First-principles data

| Formula | System | Theory | Remark | Result |
|---|---|---|---|---|
| amorphous In-Ga-Zn oxide (In:Ga:Zn = 1:2:1) | H atom (of a hydroxyl; nearest O at 0.972 and 2.36 Å; its O has In at 2.17 Å (which has 6 O), In at 2.21 Å (6 O), In at 2.63 Å (5 O)) at an O vacancy holding two H (charge +2; as one H on metal and a hydroxyl; the missing O was bonded to 2 In, 1 Ga and 1 Zn; nearest metals Zn at 2.0 Å, Ga at 2.1 Å, In at 2.5 Å, In at 2.9 Å and Ga at 3.2 Å) | r2SCAN | such values missed their lab check, which had only other elements; a learned potential made the glass | quadrupole coupling C_Q of ²H 0.282 MHz; field-gradient asymmetry η 0.02 |
| the reaction SiF* → F* + Si* on Rh(211) | - | r2SCAN+rVV10//rev-vdW-DF2 | not checked against measurements; the slab's lower magnetic state isn't used | reaction energy (each species adsorbed separately) 1.03 eV |
| amorphous In-Zn oxide (In:Zn = 1:3) | In atom (bonded to 5 O; 2.78 Å from the defect) at an O vacancy holding two H (charge 0; as two H on metals; the missing O was bonded to 3 In and 1 Zn; nearest metals In at 2.1 Å, Zn at 2.1 Å, In at 2.2 Å, In at 2.6 Å and Zn at 2.9 Å) | r2SCAN | such values missed their lab check, which had only other elements; a learned potential made the glass | quadrupole coupling C_Q of ¹¹⁵In 205 MHz; field-gradient asymmetry η 0.89 |
| Ti(CH2)(CH3)Cp2 adsorbed on Si-terminated C54-TiSi2(111) | - | r2SCAN+rVV10//rev-vdW-DF2 | the same calculation in rev-vdW-DF2 missed its lab check | formation energy (against Ti(s), CH4(g) and H2(g)) 11.75 eV |
| zinc and tantalum co-doped zinc blende GaN, 33.3 at.% Zn and 16.7 at.% Ta on the cation sublattice | fully relaxed Ga₂₄Zn₁₆Ta₈N₄₈ supercell, one special quasi-random structure | r2SCAN+rVV10 | - | mean Bader charge of Ga 1.65 e; mean Bader charge of Ta 2.46 e; mean Bader charge of Zn 1.11 e; mean Bader charge of N -1.60 e |
| (101) surface of α-cristobalite SiO₂ bearing 2.4 trimethylsiloxy and 2.4 OH groups per square nanometer | O atom (in CO2; bonded to C, and to Si of the surface; accepting an H bond from O) of reacted CO2 (turned into C2H3O2 (with CH3 from the slab, on Si)), adsorbed at a surface density of 0.61 × 10¹⁴ per cm² | r2SCAN+rVV10 | one of several forms of this termination; other products may be lower | bond length O-C 1.36 Å; bond length O-Si (to the surface) 1.71 Å; hydrogen-bond length from H to its acceptor (accepted from O) 1.79 Å; height above the adsorbate-free surface's top heavy atom -1.4 Å |
| tetragonal (P42/nmc) ZrO₂ co-doped with La on 6.25% and Ge on 3.12% of the cation sites, with compensating vacancies on 1.56% of the O sites | fully relaxed Zr₂₉La₂GeO₆₃ supercell, one special quasi-random structure | r2SCAN+rVV10 | this method missed its lab check | mean static permittivity (at fixed strain) 36.7; lowest principal static permittivity (at fixed strain) 23.2; middle principal static permittivity (at fixed strain) 40.4; highest principal static permittivity (at fixed strain) 46.3 |
| Ti4/Ru(0001) | most stable structure located, not reacted with the substrate | PBEsol | the same calculation in r2SCAN+rVV10 missed its lab check | binding energy per atom against isolated adatoms (positive if bound) -0.11 eV; energy to detach one atom as an isolated adatom -0.30 eV; energy per atom relative to the bulk metal -0.80 eV; binding energy per atom against free atoms (positive if bound) 6.63 eV; energy to split into adsorbed clusters of 2 and 2 atoms -0.19 eV |
| dissociation of gas-phase SbCl₃(NH₃) on electron capture into neutral Cl and a loose fragment complex of overall formula SbCl₂(NH₃)⁻ | - | ωB97M-V//ωB97X-D3(BJ) | not checked against measurements; a ground state's spin is unsure | thermochemical threshold energy at 0 K 1.59 eV |
| monoclinic gallium oxide | As replacing Ga (AsGa), charge 0, on the Ga site with 6 O at 1.94 to 2.07 Å, atom: As with 6 O at 1.91 to 2.38 Å, part of the defect | PBEsol ΔSCF on r2SCAN geometries | such values missed their lab check | core-level As 3d binding-energy shift (relative to As on Ga's site at charge +2) -2.42 eV |
| GeCl₃⁻ formation through loss of neutral OAc in DEA to gaseous GeCl₃(OAc) | - | ωB97M-V//ωB97X-D3(BJ) | not checked against measurements | thermochemical threshold energy at 0 K -0.08 eV |
| gas-phase reaction SnH3(CF3) → SnH3 + CF3 | - | a collision-limit estimate on r2SCAN-D4//PBE0-D3(BJ) | not checked against measurements | log10 of an upper bound on the high-pressure rate constant in s⁻¹ (200 °C) -9.5; log10 of an upper bound on the high-pressure rate constant in s⁻¹ (300 °C) -4.7; log10 of an upper bound on the high-pressure rate constant in s⁻¹ (400 °C) -1.3 |
| Cl substituting for Sc at the Σ5 (310)[001] symmetric tilt grain boundary in L12 Al3Sc | one solute atom per 1.06 nm² | RPBE | not checked against measurements | segregation energy from a substitutional site in bulk Al3Sc (negative if bound) (most stable site) -1.52 eV |
| an adlayer of SiCl on Si-terminated IrSi(011) (axes b < a < c) | 1.57 nm² cell | r2SCAN+rVV10//rev-vdW-DF2 | not checked against measurements | mean formation energy per adsorbate (7.6 per nm², against SiH4(g), HCl(g) and H2(g)) -1.80 eV; mean formation energy per adsorbate (10.2 per nm², against SiH4(g), HCl(g) and H2(g)) -1.49 eV |
| gaseous Sc(OH)3 | - | PBE0-D3(BJ) | - | Sc-O distance (centre to ligand) 1.874 Å; intrinsic atomic orbital charge on the central Sc 1.49 e; Bader charge on the central Sc 2.14 e |
| non-crystalline SiCN hydrogenated to 39 at.% H (cell formula Si₃₆N₂₂C₂₈H₅₄) | reaction Si-N + HF → Si-F + H-N of one molecule with one Si-N bond, at one 1.76 Å bond picked for a low transition state, with the attacked Si bonded to 1 H, 1 N and 2 C, and the leaving N to 3 Si at angles of 106° and 117° to the bond, before the molecule comes | r2SCAN+rVV10 | the glass is a bond-switching model | Bader charge of the attacked Si 2.83 e; Bader charge of the leaving N -2.31 e |